Computed values

Calculations on the reaction O-AlMeCl* + N2O → O-AlCl(OMe)* + N2 (oxidant's insertion; following O-H* + AlMe2Cl → O-AlMeCl* + CH4; the grafted Al is bonded to one O and two OH of the surface) on α-Al2O3(0001) bearing 15.3 bridging OH per nm² (hydroxylated) (1.37 nm² cell) with HSE06-D3(BJ)//r2SCAN+rVV10 yield an E_LUMO − E_vac of the slab after reaction, with any gaseous byproduct removed of -1.15 eV.

With r2SCAN+rVV10, we obtain for the etch step (*Ge)2(*GeH)Ge• + COF2(g) → (*Ge)2(*GeH)GeF + COF(g) (the dangling bond taking F from COF2) on germanium (100) surface in the 2×1 reconstruction with one hydrogen atom at each end of every dimer (1.28 nm² cell) (remark: its k-points omit Γ, so the gap may be too wide) an E_LUMO of the reacted slab (E_vac = 0, any gas product removed) of -3.83 eV.